Computed values

- MgZn5Se4Te2 [P31m], As substituting for Se (site 1 of 2), 1 in 12: PBEsol substitutional energy 2.09 eV
- D022 TaAl3, Re atom occupying a Ta lattice site, 1 in 9: HSE06 N(E) within ~0.4 eV of E_F 0.180 states/eV per atom
- Ca5Mg4Y(110) surface [P4/mmm, #123], 10.9 Å film: HSE06 (remark: doubtful) N(E) within ~0.2 eV of E_F 0.792 states/eV per atom
- Y2V2O7 [C2/m, #12], Cl atom occupying an O lattice site (site 3 of 3), 1 in 21: r2SCAN+D3(BJ)-ATM total magnetic moment per cell 7 Bohr magnetons, maximum atom-resolved spin moment 1.273 Bohr magnetons
- InAl4P4As(11-20) surface [R3m, #160], 4.0 Å film: HLE16 conduction band minimum below the vacuum level 4.29 eV
- Hf5Si4 [P-31m, #162], neutral interstitial O atom, 54-atom cell: TPSS N(E) within ~0.4 eV of E_F 0.441 states/eV per atom
- TaOI2, neutral vacant I site (site 1 of 2) in a sheet, 32-atom cell: r2SCAN vertical distance between the top and bottom atoms 4.758 angstrom, mean outward relaxation of the nearest neighbours around the defect 0.237 angstrom, greatest distance moved by any host atom 0.237 angstrom
- Ta6Ga5 [P6_3/mmc, #194], neutral vacant Ta site (11-fold site), 44-atom cell: r2SCAN mean outward relaxation of the nearest neighbours around the defect -0.124 angstrom, greatest distance moved by any host atom 0.489 angstrom
- HfPt3S8 [C2/m, #12]: MACE-MPA-0+D3(BJ) (machine-learned potential) G_Hill 18.99 GPa, Young's modulus (Voigt–Reuss–Hill average) 50.87 GPa, Poisson's ratio (Voigt–Reuss–Hill average) 0.339
- Ni2AuIn2 [P4/mbm, #127], Hg atom occupying an In lattice site, 1 in 12: r2SCAN+rVV10 substitutional energy 0.80 eV
- Cs2CdGeS4 [I-4]: PBEsol cell volume per atom 29.7 Å^3/atom
- Ta2Nb6AsP7 [Pm, #6], neutral vacant Nb site (site 6 of 6), 32-atom cell: r2SCAN mean outward relaxation of the nearest neighbours around the defect -0.011 angstrom, greatest distance moved by any host atom 0.079 angstrom
- PtAg2Cu3 [Pmmm, #47], Zn atom occupying an Ag lattice site, 1 in 12: r2SCAN+D3(BJ) N(E) within ~0.4 eV of E_F 0.304 states/eV per atom
- ScNi6P4 [P-6m2, #187], neutral vacant P site (6-fold site), 33-atom cell, from the pure elements: r2SCAN formation energy 1.50 eV
- NaCl-type HfC, Bi atom occupying a Hf lattice site, 1 in 16: PET-OMat-S (machine-learned potential) substitutional energy 7.69 eV
- VCoNi2Si5 [Imm2, #44]: HISS (remark: doubtful: the average over energy may be far from the value at the Fermi level itself, and can even change the other way) N(E) within ~0.2 eV of E_F 0.182 states/eV per atom
- Ti2MnIn(110) surface [P4/mmm, #123], 4.3 Å film: WC work function φ 4.03 eV
- CrMn2Ga [P4/mmm, #123]: SevenNet-0 (machine-learned potential) (remark: doubtful: it relaxed to a cell whose proportions differ from the given one's by over 8%) ΔE_f -0.08 eV/atom
- Mg2NiO3 [P-3m1]: MS-PBEl magnetic moment per atom 0.33 Bohr magnetons per atom
- SnO2 [Pnma, #62]: r2SCAN+D3(BJ) computed E_g^dir 2.174 eV [experiment: SnO2 (tetragonal, P42/mnm): band gap = 3.6 eV]
- K2Rb3AuO2Te [Pmm2]: r2SCANh computed electronic band gap 2.12 eV
- Co5Pd(110) surface [P4/mmm, #123], 5.4 Å film: PBEsol magnetic moment per atom 1.55 Bohr magnetons per atom
- Cu3AsS4 [I-42m, #121], Sn atom occupying an As lattice site, 1 in 4: HLE17 N(E) within ~0.4 eV of E_F 0.369 states/eV per atom
- Pt2Te3 [C2/m, #12], W atom occupying a Pt lattice site (next to 3 Pt and 3 Te), 1 in 12: vdW-DF-cx N(E) within ~0.4 eV of E_F 0.364 states/eV per atom
- ScTiCo2(110) surface [Fm-3m, #225], 8.5 Å film: r2SCAN (remark: doubtful) work function φ 4.00 eV
- CoB2O4 [C2/c, #15], Ga atom occupying a Co lattice site, 12.5% Ga: r2SCAN (remark: not the ground state) computed energy gap between occupied and unoccupied states 0.000 eV
- Ti2MoPd(110) surface [Fm-3m, #225], 6.6 Å film: HSE12s N(E) within ~0.2 eV of E_F 0.618 states/eV per atom
- Ti6Cu5Al [P4mm, #99]: r2SCAN unit cell dimension a 3.038 angstrom, unit-cell edge length c 18.88 angstrom
- Cs3K2AgSb2(11-20) surface [R-3m, #166], 9.3 Å film: optPBE-vdW (remark: doubtful: it includes the strain energy of another functional's geometry) specific surface energy 0.37 J/m2
- NbIr [P4/mmm, #123], Mo atom occupying a Nb lattice site, 1 in 16: PBEsol N(E) within ~0.4 eV of E_F 0.798 states/eV per atom
- Cu2CdSiS2Se2 [Fmm2, #42]: HSE06 computed electronic band gap 1.89 eV
- ScZn2Ge [P4/mmm, #123], Si atom occupying a Ge lattice site, 1 in 8: HSE06 N(E) within ~0.4 eV of E_F 0.250 states/eV per atom